Calculated properties

[LDA] Al1 Cu1 Sc2 (space group Fm-3m): average DOS within approximately ±0.4 eV of the Fermi level = 0.833 states/eV per atom
[GFN1-xTB (tight binding)] C1 Si3 (space group P3m1), neutral antisite C on the Si sublattice (site 3 of 9), 36-atom cell: average DOS within approximately ±0.4 eV of the Fermi level = 0.167 states/eV per atom